We ran TASK on r2SCAN geometries on Zn2SnO4 (P4122) with Zr/(Zr+Zn) = 3.12% (7.7×10²⁰ cm⁻³) (periodic neutral impurity centers of point group 2, first coordination shell of 6 O, pristine r2SCAN lattice vectors, non-SOC calculation) (remark: not checked against measurements; another form is close in energy, and other methods may prefer it) and found that its mean position above Ev of the Zr d level in the conduction band is 4.98 eV, its E_min − E_VBM for the Zr d level in the conduction band is 4.54 eV, its upper edge of the Zr d level in the conduction band relative to the VBM is 5.38 eV, its Zr d-level filling in the conduction band is 0.0 % and its Zr site-projected character of the CB-resonant Zr d state is 53 %.